First-principles data

At the r2SCAN level, tetragonal Ti₄CoBi₂ (I4/mcm, #140) shows a maximum sphere-projected spin moment of 0.40 Bohr magnetons.

According to r2SCAN, SrMgCo2Ge2 (P-3m1) has a maximum sphere-projected spin moment of 1.31 Bohr magnetons.

At the r2SCAN level, monoclinic V₄As₃ (C2/m, #12) shows a maximum sphere-projected spin moment of 1.68 Bohr magnetons.

At the r2SCAN level, triclinic PtAuF₆ (P-1, #2) shows a maximum sphere-projected spin moment of 0.56 Bohr magnetons.